Calculated properties

r2SCAN+rVV10 run on GaSb, boron at an interstitial site (B_i) (remark: the guest may have taken a host atom's site) finished: boron Bader net charge at a total defect charge of +1 = -0.34 e
transition-state theory on optB88-vdW//r2SCAN+rVV10 run on clean Pt(111) surface, reaction MoCl5 → MoCl5* (between the inhibitors) at a full inhibitor layer of trimethoxy(propyl)silane (bound by Si(nPr)(OMe)3 → SiC6H15O3* + ½ H2; 1.8 per nm²), 1.67 nm² surface unit cell, gas-phase pressure of 10 Pa (remark: not checked against measurements; from a constrained structure, not a true saddle; the adsorbed precursor is ionized, so this holds only at about one per cell; the inhibitors move aside, over an unknown barrier; the top may be a constrained point on the way into the layer; with estimated vibrations) finished: log10 of the first-order rate constant for reaction of the adsorbed species, in s⁻¹, at 400 °C = 8.4